Relaxed structures from a DFT study of an adatom of Ni on free-standing monolayer WSe2 (2H) under 4% biaxial tension

They can include metastable forms and reference structures, such as a clean host or a free molecule. Learned potentials proposed many of the starting structures, and made any amorphous part.

A slab (NiSe72W36), relaxed in r2SCAN+rVV10:
109
Lattice="20.5869 0 0 -10.2934 17.8287 0 0 0 19" pbc="T T F"
Se 3.431 1.981 7.822
Se 6.866 1.982 7.786
Se 10.291 1.982 7.787
Se 13.726 1.981 7.822
Se -1.715 5.012 7.794
Se 1.715 4.952 7.822
Se 5.146 4.952 7.796
Se 8.579 4.955 7.784
Se 12.011 4.952 7.796
Se 15.442 4.952 7.823
Se -3.435 7.936 7.798
Se 0.005 7.936 7.798
Se 3.434 7.926 7.786
Se 6.865 7.923 7.784
Se 10.292 7.923 7.784
Se 13.723 7.926 7.786
Se -5.144 10.897 7.781
Se -1.715 10.899 7.78
Se 1.714 10.897 7.781
Se 5.147 10.893 7.786
Se 8.579 10.897 7.795
Se 12.011 10.892 7.786
Se -6.854 13.857 7.798
Se -3.427 13.865 7.78
Se -0.002 13.865 7.78
Se 3.424 13.857 7.798
Se 6.863 13.869 7.822
Se 10.294 13.869 7.822
Se -8.525 16.809 7.793
Se -5.133 16.837 7.798
Se -1.715 16.836 7.781
Se 1.704 16.837 7.798
Se 5.096 16.809 7.794
Se -0.004 1.978 7.967
Se 17.16 1.978 7.968
Se 8.579 16.844 7.967
W 6.878 0.001 9.409
W 10.279 0.001 9.409
W 5.165 2.97 9.42
W 8.578 2.974 9.406
W 11.992 2.97 9.42
W 6.867 5.945 9.407
W 10.29 5.945 9.408
W -3.425 5.977 9.44
W -0.005 5.977 9.44
W 3.439 5.96 9.42
W 13.718 5.96 9.42
W -5.154 8.927 9.409
W -1.715 8.934 9.412
W 1.724 8.927 9.409
W 5.149 8.914 9.406
W 8.578 8.911 9.407
W 12.008 8.914 9.406
W -6.855 11.873 9.409
W -3.428 11.888 9.403
W -0.002 11.888 9.403
W 3.425 11.873 9.409
W 6.852 11.872 9.419
W 10.305 11.872 9.419
W -8.545 14.846 9.44
W -5.129 14.848 9.412
W 1.699 14.848 9.412
W 5.115 14.846 9.44
W -1.715 14.854 9.403
W -6.836 17.807 9.44
W 3.406 17.807 9.44
W 1.766 3 9.468
W 15.391 3 9.469
W -1.715 3.184 9.549
W 8.579 14.8 9.468
W -10.109 17.723 9.548
W 6.679 17.723 9.548
Ni 18.872 0.99 10.369
Se 6.879 1.98 11.034
Se 10.277 1.98 11.034
Se 5.16 4.96 11.033
Se 8.578 4.955 11.028
Se 11.997 4.96 11.034
Se 3.439 7.939 11.034
Se 6.865 7.923 11.028
Se 10.292 7.923 11.028
Se 13.718 7.939 11.034
Se -3.441 7.968 11.04
Se 0.011 7.968 11.039
Se -5.14 10.899 11.03
Se -1.715 10.908 11.03
Se 1.71 10.899 11.03
Se 5.138 10.882 11.034
Se 8.579 10.882 11.033
Se 12.019 10.882 11.034
Se -6.829 13.836 11.039
Se 3.399 13.836 11.039
Se -3.42 13.861 11.03
Se -0.01 13.861 11.03
Se -5.103 16.825 11.039
Se -1.715 16.832 11.03
Se 1.673 16.825 11.04
Se 3.484 1.978 11.06
Se 13.673 1.978 11.06
Se 1.74 4.999 11.06
Se 15.417 4.999 11.06
Se -1.715 5.112 11.134
Se 6.834 13.824 11.06
Se 10.323 13.824 11.059
Se -8.439 16.759 11.134
Se 5.009 16.759 11.134
Se 0.15 2.07 11.22
Se 17.007 2.069 11.22
Se 8.578 16.664 11.22

A slab (NiSe72W36), relaxed in HSE06:
109
Lattice="20.5122 0 0 -10.2561 17.7641 0 0 0 19" pbc="T T F"
Se 3.418 1.973 7.827
Se 6.842 1.974 7.791
Se 10.254 1.974 7.792
Se 13.677 1.972 7.831
Se 1.707 4.935 7.828
Se 5.127 4.934 7.801
Se 8.548 4.936 7.789
Se 11.968 4.933 7.803
Se 15.387 4.934 7.831
Se -1.71 4.993 7.806
Se -3.423 7.906 7.806
Se 0.004 7.907 7.805
Se 3.421 7.898 7.791
Se 6.84 7.894 7.789
Se 10.255 7.894 7.789
Se 13.673 7.897 7.793
Se -5.125 10.856 7.787
Se -1.709 10.859 7.786
Se 1.707 10.857 7.786
Se 5.127 10.852 7.791
Se 8.547 10.857 7.8
Se 11.968 10.851 7.791
Se -6.829 13.806 7.803
Se -3.415 13.814 7.785
Se -0.003 13.815 7.786
Se 3.411 13.807 7.804
Se 6.836 13.818 7.827
Se 10.258 13.817 7.827
Se -8.495 16.748 7.803
Se 5.077 16.748 7.805
Se -5.115 16.775 7.803
Se -1.708 16.774 7.786
Se 1.698 16.776 7.805
Se -0.009 1.969 7.988
Se 17.105 1.968 7.991
Se 8.548 16.788 7.987
W 6.854 0 9.41
W 10.241 0 9.411
W 5.147 2.957 9.42
W 8.547 2.963 9.408
W 11.948 2.957 9.423
W 3.426 5.939 9.421
W 6.842 5.923 9.408
W 10.253 5.923 9.409
W 13.669 5.939 9.424
W -3.413 5.957 9.446
W -0.005 5.957 9.445
W -5.136 8.895 9.412
W -1.709 8.902 9.415
W 1.718 8.895 9.411
W 5.13 8.881 9.407
W 8.547 8.877 9.408
W 11.964 8.881 9.408
W -6.83 11.829 9.41
W -3.415 11.844 9.405
W -0.003 11.844 9.405
W 3.412 11.829 9.41
W 6.826 11.828 9.42
W 10.269 11.828 9.42
W -8.512 14.79 9.442
W -5.11 14.793 9.413
W -1.709 14.8 9.405
W 1.692 14.793 9.414
W 5.094 14.791 9.444
W -6.809 17.742 9.443
W 3.391 17.741 9.445
W 1.764 2.992 9.471
W 15.332 2.991 9.474
W 8.547 14.74 9.469
W -1.707 3.179 9.562
W -10.067 17.655 9.558
W 6.649 17.653 9.56
Ni 18.804 0.984 10.4
Se 6.855 1.972 11.031
Se 10.239 1.972 11.033
Se 5.141 4.942 11.03
Se 8.547 4.937 11.025
Se 11.953 4.942 11.032
Se -3.429 7.942 11.04
Se 0.011 7.942 11.039
Se 3.427 7.911 11.032
Se 6.84 7.894 11.025
Se 10.254 7.894 11.025
Se 13.667 7.911 11.033
Se 5.119 10.841 11.031
Se 8.547 10.841 11.029
Se 11.975 10.842 11.031
Se -5.122 10.86 11.028
Se -1.709 10.87 11.028
Se 1.703 10.86 11.028
Se -6.802 13.785 11.037
Se -3.407 13.81 11.028
Se -0.011 13.81 11.028
Se 3.384 13.784 11.038
Se -5.082 16.763 11.037
Se -1.709 16.769 11.028
Se 1.664 16.763 11.039
Se 3.475 1.971 11.058
Se 13.62 1.97 11.061
Se 1.736 4.984 11.059
Se 15.36 4.983 11.061
Se -1.708 5.104 11.14
Se 6.809 13.77 11.058
Se 10.286 13.77 11.057
Se -8.399 16.692 11.136
Se 4.982 16.692 11.138
Se 0.158 2.069 11.214
Se 16.939 2.064 11.215
Se 8.547 16.592 11.214

A slab (NiSe72W36, charge +2), relaxed in HSE06:
109
Lattice="20.5122 0 0 -10.2561 17.7641 0 0 0 19" pbc="T T F"
Se 3.422 1.976 7.41
Se 6.839 1.979 7.385
Se 10.255 1.978 7.372
Se 13.672 1.978 7.382
Se 17.09 1.976 7.406
Se -1.714 4.944 7.395
Se 1.715 4.943 7.397
Se 5.132 4.934 7.386
Se 8.547 4.936 7.375
Se 11.962 4.936 7.373
Se 15.379 4.935 7.382
Se -3.422 7.899 7.37
Se 0.001 7.898 7.374
Se 3.422 7.899 7.374
Se 6.84 7.893 7.375
Se 10.255 7.893 7.375
Se 13.671 7.894 7.372
Se -5.127 10.852 7.371
Se -1.709 10.856 7.366
Se 1.709 10.856 7.367
Se 5.126 10.851 7.373
Se 8.549 10.852 7.385
Se 11.962 10.852 7.384
Se -6.832 13.808 7.395
Se -3.416 13.815 7.373
Se 0 13.816 7.366
Se 3.417 13.815 7.374
Se 6.832 13.807 7.396
Se 10.256 13.813 7.409
Se -5.118 16.777 7.396
Se -1.705 16.778 7.371
Se 1.704 16.778 7.371
Se 5.117 16.777 7.394
Se 0 1.974 7.453
Se -8.547 16.777 7.454
Se 8.546 16.777 7.452
W 3.452 0.004 9.031
W 6.855 0.002 8.999
W 10.256 0.002 8.989
W 13.657 0.002 8.997
W 17.06 0.005 9.029
W 1.73 2.987 9.032
W 5.134 2.964 9.013
W 8.551 2.964 8.995
W 11.96 2.964 8.993
W 15.378 2.964 9.009
W 18.782 2.988 9.029
W -3.429 5.936 8.997
W 0 5.936 9.005
W 3.428 5.936 9.001
W 6.842 5.924 8.997
W 10.256 5.922 8.993
W 13.669 5.924 8.993
W -5.13 8.881 8.988
W -1.711 8.887 8.988
W 1.71 8.887 8.989
W 5.129 8.881 8.992
W 8.547 8.877 8.996
W 11.965 8.877 8.994
W -6.83 11.827 8.998
W -3.415 11.839 8.987
W 0 11.843 8.984
W 3.415 11.839 8.989
W 6.83 11.827 9
W 10.256 11.836 9.011
W -5.116 14.796 9.004
W -1.705 14.802 8.987
W 1.704 14.802 8.987
W 5.116 14.797 9.004
W 8.534 14.773 9.03
W 11.979 14.772 9.03
W -0.001 0 9.085
Se 3.443 1.988 10.639
Se 6.855 1.976 10.619
Se 10.256 1.974 10.611
Se 13.657 1.976 10.616
Se 17.068 1.988 10.636
Se 5.138 4.948 10.62
Se 8.551 4.937 10.614
Se 11.962 4.937 10.612
Se 15.373 4.949 10.616
Se -1.726 4.98 10.624
Se 1.723 4.98 10.626
Se -3.422 7.91 10.61
Se -0.001 7.915 10.612
Se 3.421 7.91 10.613
Se 6.838 7.895 10.614
Se 10.256 7.891 10.613
Se 13.675 7.895 10.611
Se -5.117 10.846 10.61
Se 5.116 10.847 10.613
Se 8.54 10.84 10.619
Se 11.972 10.84 10.618
Se -1.706 10.858 10.604
Se 1.705 10.858 10.606
Se -6.805 13.78 10.624
Se -3.401 13.806 10.611
Se 0 13.813 10.604
Se 3.401 13.807 10.612
Se 6.805 13.782 10.625
Se 10.256 13.789 10.638
Se -5.081 16.767 10.625
Se -1.695 16.772 10.611
Se 1.695 16.773 10.61
Se 5.081 16.768 10.623
Se -0.002 2.075 10.652
Se -8.458 16.726 10.653
Se 8.459 16.728 10.651
Ni 0 0 11.634

A slab (NiSe72W36, charge +2, net moment 2 μB), relaxed in HSE06:
109
Lattice="20.5122 0 0 -10.2561 17.7641 0 0 0 19" pbc="T T F"
Se 0.001 1.956 7.347
Se 3.424 1.979 7.294
Se 6.837 1.978 7.275
Se 10.257 1.979 7.267
Se 13.676 1.979 7.275
Se 17.089 1.979 7.294
Se -1.713 4.922 7.292
Se 1.714 4.921 7.293
Se 5.131 4.933 7.277
Se 8.548 4.937 7.268
Se 11.964 4.937 7.268
Se 15.381 4.934 7.277
Se -3.421 7.892 7.271
Se 0 7.882 7.277
Se 3.421 7.891 7.272
Se 6.841 7.895 7.27
Se 10.256 7.897 7.269
Se 13.671 7.896 7.27
Se -5.132 10.855 7.271
Se -1.711 10.853 7.268
Se 1.711 10.853 7.268
Se 5.131 10.855 7.271
Se 8.551 10.858 7.28
Se 11.96 10.858 7.28
Se -6.847 13.818 7.29
Se -3.426 13.82 7.273
Se 0 13.818 7.267
Se 3.427 13.82 7.273
Se 6.848 13.817 7.29
Se 10.256 13.817 7.301
Se -8.555 16.784 7.344
Se -5.13 16.784 7.286
Se -1.709 16.78 7.267
Se 1.71 16.78 7.267
Se 5.13 16.784 7.286
Se 8.555 16.785 7.343
W 3.446 0.021 8.922
W 6.848 0.004 8.892
W 10.256 0.004 8.882
W 13.665 0.004 8.892
W 17.066 0.02 8.922
W 1.739 2.963 8.928
W 5.138 2.966 8.904
W 8.551 2.965 8.886
W 11.963 2.965 8.886
W 15.375 2.966 8.904
W 18.774 2.964 8.928
W 0 5.915 8.904
W 3.427 5.925 8.896
W 6.843 5.923 8.888
W 10.256 5.923 8.885
W 13.67 5.924 8.888
W 17.086 5.925 8.896
W -1.711 8.88 8.886
W 1.711 8.88 8.887
W 5.13 8.88 8.886
W 8.549 8.88 8.89
W 11.963 8.88 8.89
W 15.382 8.881 8.886
W -3.42 11.841 8.885
W 0 11.842 8.882
W 3.419 11.841 8.885
W 6.836 11.835 8.896
W 10.256 11.838 8.909
W 13.676 11.835 8.896
W -5.128 14.805 8.9
W -1.709 14.806 8.883
W 1.71 14.806 8.883
W 5.129 14.805 8.9
W 8.549 14.781 8.929
W 11.964 14.781 8.93
W 10.256 17.758 8.967
Se 3.452 1.988 10.541
Se 6.854 1.977 10.511
Se 10.257 1.976 10.501
Se 13.659 1.978 10.511
Se 17.061 1.988 10.54
Se 5.14 4.945 10.513
Se 8.552 4.937 10.504
Se 11.961 4.937 10.504
Se 15.372 4.945 10.513
Se -1.726 4.956 10.523
Se 1.726 4.956 10.524
Se -3.422 7.902 10.506
Se 0 7.899 10.507
Se 3.422 7.901 10.506
Se 6.839 7.895 10.505
Se 10.256 7.892 10.506
Se 13.673 7.895 10.505
Se -5.122 10.849 10.506
Se 5.122 10.849 10.506
Se 8.542 10.843 10.515
Se 11.97 10.844 10.515
Se -1.708 10.856 10.499
Se 1.708 10.856 10.499
Se -6.819 13.792 10.524
Se -3.412 13.814 10.504
Se 0 13.816 10.497
Se 3.413 13.814 10.504
Se 6.82 13.792 10.523
Se 10.256 13.791 10.543
Se -5.095 16.778 10.52
Se -1.7 16.778 10.502
Se 1.701 16.777 10.502
Se 5.095 16.778 10.52
Se 0 2.064 10.571
Se -8.449 16.738 10.565
Se 8.449 16.737 10.565
Ni 10.256 17.736 11.733

A slab (NiSe72W36, charge +1, net moment 1 μB), relaxed in HSE06:
109
Lattice="20.5122 0 0 -10.2561 17.7641 0 0 0 19" pbc="T T F"
Se 0.002 1.966 7.344
Se 3.429 1.977 7.298
Se 6.841 1.977 7.287
Se 10.258 1.976 7.281
Se 13.677 1.977 7.289
Se 17.091 1.975 7.306
Se -1.714 4.929 7.297
Se 1.716 4.934 7.292
Se 5.134 4.934 7.284
Se 8.551 4.934 7.279
Se 11.967 4.934 7.281
Se 15.383 4.932 7.289
Se -3.42 7.895 7.281
Se -0.001 7.891 7.283
Se 3.421 7.897 7.277
Se 6.841 7.893 7.277
Se 10.258 7.892 7.279
Se 13.674 7.892 7.281
Se -5.13 10.855 7.282
Se -1.712 10.857 7.279
Se 1.709 10.856 7.277
Se 5.128 10.853 7.277
Se 8.55 10.851 7.284
Se 11.965 10.851 7.287
Se -6.847 13.817 7.3
Se -3.427 13.821 7.288
Se -0.002 13.818 7.279
Se 3.422 13.819 7.283
Se 6.841 13.811 7.292
Se 10.258 13.806 7.298
Se -8.558 16.784 7.348
Se -5.133 16.786 7.3
Se -1.709 16.779 7.282
Se 1.709 16.779 7.281
Se 5.13 16.784 7.297
Se 8.554 16.78 7.344
W 3.437 0.025 8.933
W 6.846 0.004 8.906
W 10.256 0.002 8.899
W 13.667 0.001 8.906
W 17.074 0.013 8.934
W 1.742 2.975 8.925
W 5.139 2.967 8.913
W 8.552 2.964 8.9
W 11.964 2.963 8.902
W 15.379 2.964 8.917
W 18.782 2.972 8.934
W -3.424 5.928 8.906
W 0.001 5.922 8.909
W 3.427 5.93 8.901
W 6.844 5.923 8.898
W 10.258 5.92 8.898
W 13.672 5.922 8.902
W -5.129 8.881 8.899
W -1.711 8.883 8.898
W 1.711 8.883 8.896
W 5.13 8.881 8.895
W 8.549 8.876 8.898
W 11.966 8.876 8.9
W -3.421 11.842 8.9
W -0.001 11.843 8.896
W 3.419 11.841 8.896
W 6.835 11.831 8.901
W 10.256 11.831 8.913
W 13.676 11.834 8.906
W -5.133 14.806 8.913
W -1.71 14.805 8.9
W 1.708 14.804 8.898
W 5.129 14.802 8.909
W 8.551 14.768 8.925
W 11.953 14.775 8.933
W 20.508 0.003 8.963
Se 3.447 1.995 10.546
Se 6.853 1.978 10.524
Se 10.257 1.975 10.519
Se 13.662 1.975 10.526
Se 17.073 1.986 10.549
Se 5.139 4.947 10.522
Se 8.551 4.937 10.518
Se 11.963 4.936 10.52
Se 15.377 4.945 10.526
Se -1.72 4.961 10.532
Se 1.727 4.963 10.528
Se -3.421 7.903 10.519
Se 0.001 7.903 10.517
Se 3.423 7.904 10.516
Se 6.839 7.894 10.515
Se 10.256 7.89 10.518
Se 13.675 7.894 10.519
Se -5.124 10.85 10.52
Se 5.123 10.848 10.516
Se 8.541 10.84 10.522
Se 11.969 10.84 10.524
Se -1.708 10.857 10.515
Se 1.708 10.856 10.513
Se -6.827 13.792 10.533
Se -3.416 13.815 10.52
Se -0.001 13.815 10.515
Se 3.413 13.812 10.517
Se 6.822 13.788 10.528
Se 10.252 13.782 10.546
Se -5.102 16.781 10.533
Se -1.702 16.777 10.52
Se 1.701 16.775 10.519
Se 5.099 16.773 10.532
Se 0.015 2.078 10.566
Se -8.471 16.734 10.573
Se 8.464 16.713 10.566
Ni 20.485 0.016 11.723

A slab (NiSe72W36, net moment 2 μB), relaxed in HSE06:
109
Lattice="20.5122 0 0 -10.2561 17.7641 0 0 0 19" pbc="T T F"
Se 3.432 1.98 7.31
Se 6.843 1.976 7.304
Se 10.258 1.976 7.298
Se 13.674 1.976 7.307
Se 17.088 1.977 7.318
Se -1.715 4.933 7.312
Se 1.717 4.938 7.307
Se 5.134 4.937 7.302
Se 8.551 4.935 7.295
Se 11.966 4.934 7.297
Se 15.382 4.934 7.307
Se -3.42 7.898 7.297
Se -0.001 7.893 7.301
Se 3.42 7.9 7.292
Se 6.841 7.893 7.294
Se 10.258 7.892 7.295
Se 13.674 7.892 7.298
Se 8.548 10.849 7.302
Se 11.966 10.85 7.304
Se -5.128 10.854 7.297
Se -1.712 10.857 7.295
Se 1.707 10.857 7.293
Se 5.125 10.853 7.292
Se -6.846 13.814 7.315
Se -3.425 13.82 7.305
Se -0.002 13.818 7.295
Se 3.42 13.818 7.301
Se 6.838 13.808 7.307
Se 10.257 13.802 7.31
Se -5.13 16.786 7.315
Se -1.708 16.777 7.297
Se 1.706 16.777 7.297
Se 5.126 16.783 7.313
Se 0.002 1.974 7.361
Se -8.553 16.781 7.365
Se 8.548 16.775 7.361
W 3.445 0.032 8.943
W 6.85 0.001 8.919
W 10.256 0.001 8.913
W 13.662 -0.001 8.919
W 17.065 0.019 8.944
W 1.752 2.98 8.936
W 5.139 2.967 8.925
W 8.553 2.965 8.914
W 11.963 2.964 8.916
W 15.379 2.964 8.93
W 18.773 2.976 8.944
W -3.424 5.933 8.919
W 0.001 5.923 8.921
W 3.426 5.935 8.915
W 6.845 5.923 8.912
W 10.258 5.921 8.912
W 13.67 5.922 8.916
W -5.129 8.882 8.913
W -1.712 8.886 8.912
W 1.711 8.885 8.91
W 5.129 8.882 8.909
W 8.549 8.875 8.912
W 11.964 8.875 8.914
W -6.832 11.832 8.919
W -3.419 11.84 8.914
W -0.001 11.843 8.91
W 3.417 11.839 8.91
W 6.829 11.829 8.915
W 10.256 11.831 8.925
W -5.132 14.806 8.926
W -1.708 14.805 8.914
W 1.705 14.804 8.912
W 5.127 14.802 8.922
W 8.551 14.756 8.936
W 11.95 14.765 8.943
W 20.506 0.003 8.967
Se 6.854 1.977 10.533
Se 10.257 1.975 10.53
Se 13.661 1.974 10.535
Se 5.139 4.949 10.531
Se 8.551 4.937 10.53
Se 11.963 4.936 10.531
Se 15.377 4.946 10.535
Se -1.721 4.962 10.541
Se 1.727 4.965 10.538
Se -3.421 7.905 10.531
Se 0.001 7.904 10.527
Se 3.422 7.906 10.528
Se 6.839 7.895 10.526
Se 10.256 7.89 10.53
Se 13.674 7.894 10.529
Se -5.123 10.85 10.532
Se 5.12 10.848 10.528
Se 8.539 10.839 10.531
Se 11.97 10.84 10.533
Se -1.708 10.857 10.527
Se 1.707 10.857 10.526
Se -6.828 13.792 10.541
Se -3.415 13.814 10.53
Se -0.001 13.815 10.528
Se 3.411 13.811 10.527
Se 6.821 13.786 10.538
Se -5.102 16.781 10.541
Se -1.701 16.775 10.532
Se 1.7 16.774 10.531
Se 5.097 16.774 10.541
Se 3.449 1.997 10.557
Se 17.071 1.987 10.559
Se 0.015 2.08 10.567
Se 10.251 13.779 10.557
Se -8.469 16.732 10.574
Se 8.462 16.711 10.567
Ni 20.485 0.015 11.708

A slab (NiSe72W36, charge +1, net moment 1 μB), relaxed in rev-vdW-DF2:
109
Lattice="20.6193 0 0 -10.3097 17.8569 0 0 0 19" pbc="T T F"
Se 0.001 1.982 7.427
Se 3.443 1.987 7.392
Se 6.876 1.987 7.38
Se 10.31 1.986 7.374
Se 13.744 1.988 7.38
Se 17.178 1.987 7.392
Se -1.723 4.966 7.384
Se 1.722 4.966 7.384
Se 5.159 4.96 7.38
Se 8.593 4.961 7.374
Se 12.026 4.961 7.374
Se 15.46 4.961 7.379
Se -3.439 7.94 7.372
Se 0 7.938 7.375
Se 3.438 7.94 7.372
Se 6.875 7.935 7.373
Se 10.309 7.934 7.374
Se 13.744 7.936 7.373
Se -5.153 10.91 7.373
Se -1.718 10.913 7.372
Se 1.717 10.913 7.372
Se 5.152 10.909 7.373
Se 8.592 10.908 7.38
Se 12.025 10.909 7.38
Se -6.87 13.882 7.385
Se -3.435 13.889 7.376
Se 0 13.888 7.372
Se 3.435 13.888 7.376
Se 6.869 13.882 7.385
Se 10.309 13.881 7.392
Se -8.593 16.865 7.427
Se -5.148 16.865 7.386
Se -1.714 16.865 7.373
Se 1.715 16.865 7.373
Se 5.148 16.865 7.386
Se 8.593 16.865 7.428
W 3.462 0.01 9.032
W 6.886 0.001 9.013
W 10.31 0.001 9.009
W 13.735 0.002 9.013
W 17.157 0.01 9.032
W 1.741 2.994 9.03
W 5.161 2.979 9.022
W 8.595 2.979 9.012
W 12.025 2.979 9.012
W 15.459 2.98 9.022
W 18.88 2.994 9.031
W -3.444 5.963 9.012
W 0 5.959 9.017
W 3.444 5.962 9.013
W 6.877 5.954 9.011
W 10.31 5.952 9.011
W 13.742 5.954 9.011
W -5.157 8.928 9.008
W -1.72 8.931 9.008
W 1.719 8.931 9.009
W 5.156 8.927 9.009
W 8.591 8.924 9.012
W 12.027 8.924 9.011
W -3.435 11.903 9.009
W 0 11.905 9.008
W 3.434 11.902 9.009
W 6.867 11.893 9.013
W 10.309 11.897 9.022
W 13.75 11.893 9.013
W -5.149 14.877 9.018
W -1.715 14.881 9.01
W 1.715 14.881 9.01
W 5.148 14.877 9.018
W 8.586 14.852 9.032
W 12.032 14.853 9.032
W 0 -0.001 9.056
Se 10.31 1.985 10.647
Se 5.162 4.97 10.65
Se 8.594 4.961 10.648
Se 12.026 4.962 10.648
Se 15.457 4.97 10.649
Se -3.44 7.945 10.647
Se -0.001 7.946 10.647
Se 3.438 7.945 10.647
Se 6.873 7.936 10.647
Se 10.309 7.933 10.648
Se 13.745 7.936 10.647
Se -5.149 10.906 10.647
Se -1.717 10.913 10.645
Se 1.716 10.913 10.645
Se 5.148 10.906 10.647
Se -3.428 13.884 10.648
Se 0 13.887 10.646
Se 3.427 13.884 10.648
Se -1.709 16.863 10.648
Se 1.71 16.863 10.648
Se 3.454 1.994 10.664
Se 6.885 1.986 10.651
Se 13.735 1.986 10.65
Se 17.167 1.995 10.664
Se 0.001 2.082 10.694
Se -1.731 4.989 10.653
Se 1.73 4.989 10.653
Se 8.586 10.901 10.65
Se 12.032 10.901 10.65
Se -6.855 13.864 10.654
Se 6.854 13.863 10.654
Se 10.309 13.868 10.664
Se -8.507 16.815 10.696
Se 8.507 16.815 10.695
Se -5.124 16.861 10.654
Se 5.124 16.861 10.654
Ni 10.306 17.855 11.628

A slab (NiSe72W36), relaxed in rev-vdW-DF2:
109
Lattice="20.6193 0 0 -10.3097 17.8569 0 0 0 19" pbc="T T F"
Se 0 1.974 7.445
Se 3.439 1.986 7.412
Se 6.871 1.986 7.401
Se 10.309 1.985 7.395
Se 13.747 1.986 7.4
Se 17.18 1.986 7.412
Se -1.72 4.958 7.405
Se 1.72 4.958 7.405
Se 5.156 4.958 7.401
Se 8.591 4.961 7.396
Se 12.027 4.96 7.396
Se 15.463 4.958 7.401
Se -3.437 7.937 7.394
Se 0 7.933 7.397
Se 3.437 7.937 7.394
Se 6.874 7.936 7.395
Se 10.309 7.936 7.396
Se 13.745 7.936 7.395
Se -5.154 10.912 7.394
Se -1.718 10.912 7.392
Se 1.718 10.912 7.392
Se 5.154 10.912 7.394
Se 8.594 10.913 7.401
Se 12.025 10.913 7.401
Se -6.876 13.888 7.405
Se -3.44 13.89 7.397
Se 0 13.888 7.392
Se 3.439 13.89 7.397
Se 6.876 13.888 7.405
Se 10.31 13.886 7.412
Se -8.601 16.87 7.446
Se -5.156 16.867 7.405
Se -1.718 16.865 7.393
Se 1.717 16.864 7.393
Se 5.155 16.867 7.404
Se 8.6 16.87 7.446
W 6.88 -0.001 9.033
W 10.309 -0.001 9.029
W 13.738 -0.001 9.033
W 5.159 2.979 9.044
W 8.593 2.977 9.032
W 12.026 2.977 9.032
W 15.46 2.978 9.044
W -3.44 5.959 9.034
W 0 5.954 9.039
W 3.44 5.959 9.034
W 6.875 5.953 9.033
W 10.309 5.952 9.031
W 13.744 5.953 9.032
W -5.155 8.928 9.03
W -1.719 8.93 9.03
W 1.719 8.93 9.03
W 5.154 8.929 9.03
W 8.591 8.926 9.033
W 12.028 8.926 9.033
W -6.869 11.898 9.034
W -3.435 11.903 9.029
W 0 11.904 9.028
W 3.435 11.903 9.029
W 6.869 11.898 9.034
W 10.31 11.9 9.044
W -5.153 14.88 9.039
W -1.717 14.88 9.029
W 1.716 14.88 9.029
W 5.153 14.88 9.039
W 0 0 9.077
W 3.456 0.014 9.053
W 17.162 0.014 9.053
W 1.74 2.987 9.054
W 18.879 2.987 9.054
W 8.593 14.856 9.054
W 12.026 14.856 9.054
Se 3.45 1.992 10.691
Se 6.881 1.984 10.671
Se 10.309 1.983 10.666
Se 13.737 1.984 10.671
Se 17.169 1.992 10.69
Se 0 2.089 10.741
Se -1.729 4.98 10.677
Se 1.728 4.98 10.677
Se 5.159 4.968 10.672
Se 8.593 4.961 10.668
Se 12.026 4.961 10.668
Se 15.46 4.967 10.672
Se -3.438 7.943 10.667
Se 0 7.942 10.667
Se 3.437 7.943 10.667
Se 6.872 7.937 10.667
Se 10.31 7.934 10.668
Se 13.747 7.937 10.667
Se -5.15 10.908 10.667
Se -1.717 10.913 10.665
Se 1.716 10.913 10.665
Se 5.149 10.908 10.667
Se 8.587 10.905 10.672
Se 12.032 10.905 10.672
Se -6.861 13.87 10.677
Se -3.431 13.886 10.667
Se 0 13.887 10.664
Se 3.431 13.886 10.667
Se 6.861 13.87 10.677
Se 10.31 13.873 10.691
Se -8.501 16.812 10.741
Se 8.499 16.812 10.741
Se -5.133 16.864 10.676
Se -1.713 16.862 10.667
Se 1.712 16.862 10.666
Se 5.132 16.864 10.676
Ni 10.306 17.855 11.608
